Calculated properties

When thermal ALD of RuSi on Ru/Si-terminated CsCl-type RuSi(110) from Ru(tmm)(CO)3, then SiH4, then H2 (doses: 10 Pa for 2 s then 100 Pa for 10 s then 100 Pa for 10 s, with 5 s purges, tmm: trimethylenemethane) is calculated with a mean-field microkinetic model on r2SCAN+rVV10//rev-vdW-DF2 (worse than guessing on published processes) (remark: this model missed its lab check; the model has no sink for the precursor's carbon, so any that stays limits growth; no growth of RuSi, with solid SiO2 favoured; that may be false, as this functional puts deposition too far uphill), the net Ru deposition per ALD cycle at 100 °C is 0.00 atoms/nm², the net Si deposition per ALD cycle at 100 °C is 0.00 atoms/nm², the net Ru deposition per ALD cycle at 200 °C is 0.0092 atoms/nm² and the net Si deposition per ALD cycle at 200 °C is 0.014 atoms/nm².
We ran PBEsol (partly with r2SCAN force constants) + T-matrix and Boltzmann transport on S on C's site in C [Fd-3m] (charge +2, no free-carrier scattering, 1e20 defects/cm³) (remark: the same calculation in r2SCAN missed its lab check on dopants that give free carriers; from a small supercell, whose images affect the defect strongly) and found that its lattice thermal conductivity (LTC) at T = 200 K is 2030 W/m-K, its lattice thermal conductivity (LTC) at T = 400 K is 721 W/m-K and its lattice thermal conductivity (LTC) at T = 600 K is 541 W/m-K.
When C(Al) in AlAs (charge -1, defect conc. 1E20 cm-3, w/o free-carrier scattering) is calculated with r2SCAN + T-matrix and Boltzmann transport (remark: this method missed its lab check on dopants that give free carriers), the LTC at 300 K with the defect modelled solely by its mass difference ΔM is 91.2 W/m-K.
When the gas-phase reaction VO(OMe)3 → VO(OMe)2 + OMe is calculated with ωB97M-V//PBE0-D3(BJ) in PySCF (remark: not checked against measurements; unsure, as CCSD(T) disagrees), the bond dissociation enthalpy, ΔH_298 is 325.0 kJ mol⁻¹.